Calculated properties

We ran PBEsol on Pb2Sn3HgTe6 [No. 8] and found that its frequency of the lowest Γ-point optical mode (negative values denote imaginary frequencies) is 20.94 1/cm.
When MgZn4Se3Te2 [No. 160] (-2% (0001) biaxial strain) is calculated with PBEsol, the frequency of the lowest Γ-point optical mode (negative values denote imaginary frequencies) is 23.97 1/cm.
When RuAsTe [No. 14] (+5.4% [100]/[010] shear strain) is calculated with BEEF-vdW, the frequency of the lowest Γ-point optical mode (negative values denote imaginary frequencies) is 91.79 1/cm.
When InTi2Mo [No. 123] is calculated with PBEsol, the frequency of the lowest Γ-point optical mode (negative values denote imaginary frequencies) is 135.1 1/cm, the ab-plane electron-phonon resistivity at 300 K is 31.60 μΩ·cm, the phonon resistivity ρph parallel to c at T = 300 K is 40.29 μΩ·cm, the electron-phonon coupling constant λ is 0.495 and the electron mean free path (EMFP) at 300 K is 4.613 nm.
We ran HSE06 on zinc-blende InP [F-43m] (+1% biaxial strain in the (110) plane) and found that its frequency of the lowest Γ-point optical mode (negative values denote imaginary frequencies) is 292.7 1/cm.
When Ta2Se [No. 129] (uniaxial [110] strain of -2.4%, laterally clamped) is calculated with rVV10, the frequency of the lowest Γ-point optical mode (negative values denote imaginary frequencies) is 45.09 1/cm.
When VPd [No. 129] is calculated with PBEsol, the frequency of the lowest Γ-point optical mode (negative values denote imaginary frequencies) is 132.2 1/cm.
We ran PET-OMat-S (machine-learned potential) on Mg2CoZn2Hg [C2/m] and found that its frequency of the lowest Γ-point optical mode (negative values denote imaginary frequencies) is 36.44 1/cm.